{"compound": "pristine β-Si3N4(0001)", "system": "surface N atom (bonded to 2 Si, and to Si of the adsorbate; 0.2 Å below the adsorbate-free surface's top heavy atom) beside reacted SiH2Cl2 (split into ClH2Si (on N and Si) and Cl (on Si)), coverage 0.67 per nm²", "method": "PBEsol ΔSCF on r2SCAN+rVV10 geometries", "remark": "its lab check passed, but had no case like this; the surface is metastable, as it has a lower form; other products may be lower", "N 1s binding energy (referenced to the vacuum level of the adsorbate-free surface, calibrated to one measured line) [eV]": 403.74, "N 1s binding energy shift relative to the substrate peak [eV]": 0.93}
{"compound": "amorphous SiO2 with 4.1 OH per nm²", "system": "N atom (in a molecule with no bond to the surface; bonded to 2 C and Si; accepting an H bond from O) of intact adsorbed trimethyl(pyrrolidino)silane, coverage 0.69 per nm²", "method": "r2SCAN ΔSCF on r2SCAN+rVV10 geometries", "remark": "its lab check passed, but had no case like this; one small patch, and a learned potential made the glass; the surface is metastable, as it has a lower form; at best metastable, as a reacted form is lower", "N 1s binding energy (referenced to the vacuum level of the adsorbate-free surface, calibrated to one measured line) [eV]": 404.23}
{"compound": "p(2×1)-O/Mo(110) (0.5 ML, threefold hollow)", "system": "N atom (in C9H17N2Zr; bonded to 2 C and Zr, and to Mo of the surface) of reacted ZrCp(NMe2)3 (split into C9H17N2Zr (on Mo and O) and C2H6N (on Mo)), coverage 0.89 per nm²", "method": "r2SCAN ΔSCF on r2SCAN+rVV10 geometries", "remark": "its lab check passed, but had no case like this; other products may be lower", "binding energy of the N 1s photoemission line (zero at the Fermi level, calibrated using one measured line) [eV]": 398.22}
{"compound": "bare CoSi2(111), ending in a Si-Co-Si trilayer", "system": "N atom (in N2; bonded to N, and to Co of the surface) of reacted N2O (split into N2 (on Co) and O (on Si)), coverage 0.91 per nm²", "method": "PBEsol ΔSCF on r2SCAN+rVV10 geometries", "remark": "its lab check passed, but had no case like this; other products may be lower", "binding energy of the N 1s photoemission line (zero at the Fermi level, calibrated using one measured line) [eV]": 400.09}
{"compound": "TiN(111)/a-HfO2/TiN(111) stack with 5.2 extra O atoms per nm²", "system": "N atom (bonded to 6 Ti at 2.03 to 2.14 Å; 1.1 Å into the electrode from the electrode's outer plane) in a stack", "method": "LAK ΔSCF on r2SCAN geometries", "remark": "atoms' shifts narrowly missed their lab check; one small model of the interface; the stack has a lower, rebuilt form", "nitrogen 1s photoelectron binding energy Eb below the Fermi level, calibrated to one experimental reference line [eV]": 397.64, "N 1s core-level shift (CLS) with respect to the mean line inside the electrode [eV]": 0.65}
{"compound": "(-111)-oriented monoclinic HfO2 after surface hydroxylation (2.3 × 10¹⁴ terminal and 2.3 × 10¹⁴ bridging OH groups/cm²)", "system": "N atom (in C6H17HfN2; bonded to 2 C and Hf, and to Hf of the surface) of the adsorbed product of the step O-Hf(NEtMe)3* → O-HfH(NEtMe)2* + MeN=CHMe (earlier: Hf(NEtMe)4 binds at O-H and loses NEtMe as HNEtMe), coverage 0.76 per nm²", "method": "r2SCAN ΔSCF on r2SCAN+rVV10 geometries", "remark": "its lab check passed, but had no case like this; the product may have lower forms", "N 1s binding energy (referenced to the vacuum level of the adsorbate-free surface, calibrated to one measured line) [eV]": 402.97}
{"compound": "clean Cu(111) surface", "system": "N atom (bonded to 2 O) of intact adsorbed NO2, coverage 1.14 per nm²", "method": "PBEsol ΔSCF on r2SCAN+rVV10 geometries", "binding energy of the N 1s photoemission line (zero at the Fermi level, calibrated using one measured line) [eV]": 400.62}
{"compound": "Ru(0001), with a quarter layer of O in hcp hollows (2×2)", "system": "N atom (bonded to 2 C and Si) of intact adsorbed SiMe3(NEt2), coverage 0.99 per nm²", "method": "r2SCAN ΔSCF on r2SCAN+rVV10 geometries", "remark": "its lab check passed, but had no case like this; the hole is probably overscreened in this small cell", "binding energy of the N 1s photoemission line (zero at the Fermi level, calibrated using one measured line) [eV]": 398.02}
{"compound": "OH/H-terminated Si(100)-(2×1) (one of each per dimer, all OH on the same side of the dimer row)", "system": "N atom (in C5H9N2, which has no bond to the surface; bonded to 3 C; one of 2 alike) of reacted 1,3-dimethylimidazol-2-ylidene (turned into C5H9N2 (with H from the slab, with no bond to the surface)), coverage 0.85 per nm²", "method": "r2SCAN ΔSCF on r2SCAN+rVV10 geometries", "remark": "other products may be lower; less sure, as electrons probably drifted into a level that the hole pulls down", "N 1s binding energy (referenced to the vacuum level of the adsorbate-free surface, calibrated to one measured line) [eV]": 406.82}
{"compound": "bare RuAl(110)", "system": "N atom (bonded to 2 C and Ta; one of 3 alike) of intact adsorbed Ta(NMe2)5, coverage 1.00 per nm²", "method": "r2SCAN ΔSCF on r2SCAN+rVV10 geometries", "remark": "its lab check passed, but had no case like this; at best metastable, as a reacted form is lower", "binding energy of the N 1s photoemission line (zero at the Fermi level, calibrated using one measured line) [eV]": 397.86}
{"compound": "clean (-111)-oriented monoclinic ZrO2 surface", "system": "N atom (in C2H6N; bonded to 2 C, and to 2 Zr of the surface) of the adsorbed product of the step SiMe3(NMe2) → SiMe3* + NMe2*, coverage 0.75 per nm²", "method": "PBEsol ΔSCF on r2SCAN+rVV10 geometries", "remark": "its lab check passed, but had no case like this; the product may have lower forms", "N 1s binding energy (referenced to the vacuum level of the adsorbate-free surface, calibrated to one measured line) [eV]": 402.90}
{"compound": "clean AlN(10-10)", "system": "surface N atom (bonded to 3 Al, and to C of the adsorbate; 0.1 Å above the adsorbate-free surface's top heavy atom) beside reacted acetylacetone (enol) (split into C5H7O2 (on Al and N) and H (on N)), coverage 1.08 per nm²", "method": "HSE06 ΔSCF on r2SCAN+rVV10 geometries", "remark": "its lab check passed, but had no case like this; other products may be lower", "N 1s binding energy (referenced to the vacuum level of the adsorbate-free surface, calibrated to one measured line) [eV]": 401.77, "N 1s binding energy shift relative to the substrate peak [eV]": 0.65}
{"compound": "clean TiN(100)", "system": "surface N atom (bonded to 5 Ti, and to Hf of the adsorbate; level with the adsorbate-free surface's top heavy atom) beside the adsorbed product of the step HfCl3* → HfCl2* + Cl* (earlier: HfCl4 dissociates at its bond to Cl), coverage 0.86 per nm²", "method": "RPBE ΔSCF on r2SCAN+rVV10 geometries", "remark": "its lab check passed, but had no case like this; the product may have lower forms", "binding energy of the N 1s photoemission line (zero at the Fermi level, calibrated using one measured line) [eV]": 397.40, "N 1s binding energy shift relative to the substrate peak [eV]": 0.18}
{"compound": "clean NiAl(110)", "system": "N atom (bonded to 2 C and Sn, and to Al of the surface; N-C 1.47 Å, N-Sn 2.45 Å, N-surface Al 1.98 Å; one of 2 alike) of intact adsorbed Sn(NMe2)4, coverage 1.08 per nm²", "method": "r2SCAN ΔSCF on r2SCAN+rVV10 geometries", "remark": "its lab check passed, but had no case like this; partly dissociated, with a bond stretched by over 18%", "binding energy of the N 1s photoemission line (zero at the Fermi level, calibrated using one measured line) [eV]": 397.89}